First-principles data

Within PET-OMAD-S (machine-learned potential), MgSe$_4$Sn$_2$Sr in Cmmm, orthorhombic is found to have a formation energy from the elements of -1.04 eV atom⁻¹. Within MACE-MPA-0 (machine-learned potential), BaLaKS3 in Cmcm (remark: doubtful: the cell's symmetry or starting geometry may have kept it from a lower structure) is found to have a volume per atom of 53.4 Å^3/atom. Within DFT-HSE06, H$_4$In$_4$Li$_3$Rb in Pm, monoclinic is found to have a calculated band gap E$_g$ of 0.56 eV. wurtzite-stannite Cu$_2$Se$_4$SiZn (0.5 GPa) was studied in DFT-r2SCAN, where its median energy of optical transitions equals 5.125 eV. Within DFT-PBEsol, NbNi$_5$ in C2/m, monoclinic (remark: without LO-TO splitting) is found to have a top zone-centre optical mode of 269 1/cm. LuCr2AlO6 in R3 (on the lattice of ScCr2AlO6) was studied in DFT-PBEsol, where its net magnetization equals 0.60 Bohr magnetons per atom. Within DFT-r2SCAN, AgZnZr in P$\bar{6}$2m, hexagonal ([0001], [1$\bar{1}$00] shear strain component = +3.6%) is found to have a DOS within ~0.2 eV of E$_F$ of 0.751 states/eV per atom, an E(ε) − E(0) of 3.398 meV per atom and a τ$_{shear}$ of 1.672 GPa. Ag$_3$Cd$_6$SrZn in Amm2, orthorhombic (4 GPa) was studied in DFT-r2SCAN, where its DOS within ~0.4 eV of E$_F$ equals 0.372 states/eV per atom. Ba$_2$N$_4$TiZr in P4mm, tetragonal was studied in DFT-r2SCAN, where its a equals 4.067 Å, its c-axis lattice parameter equals 8.285 Å, its theoretical density equals 5.694 g/cm^3 and its mean NN distance equals 2.192 Å. Within SCAN, KTlCdSiS₄ in #23 is found to have a calculated band gap E$_g$ of 3.21 eV. Within B3LYP, KTe in Pbam, orthorhombic is found to have a calculated band gap E$_g$ of 1.88 eV. Within DFT-HSE06, La3Ag2NiSn3 in P-62m is found to have a DOS within ~0.2 eV of E$_F$ of 0.509 states/eV per atom, a shear modulus (VRH average) of 33.63 GPa, a VRH-averaged elastic modulus E of 86.70 GPa, a C$_{11}$ of 106.1 GPa, a C$_{12}$ of 43.44 GPa and a C$_{13}$ of 53.97 GPa.